Calculated properties

Calculations on an AB-type thermal ALD process (A = Ti(CH3CH(CH3)O)4, B = SiH3N(CH3)2) for TiSi2 on Si-terminated TiSi2(111) in the C54 structure (doses: 10 Pa for 2 s then 100 Pa for 10 s, with 5 s purges) with a mean-field microkinetic model on optB88-vdW//rev-vdW-DF2 (worse than guessing on published processes) (remark: this model missed its lab check; the model has no sink for the precursor's carbon, so any that stays limits growth; saturation is unsure, as dense layers rebuild the surface; no growth of TiSi2, with solid SiC favoured; that may be false, as this functional puts deposition too far uphill) yield a net Si atom uptake per ALD cycle at 400 °C of 0.00 atoms/nm² and a net Ti atom uptake per ALD cycle at 400 °C of 0.00 atoms/nm².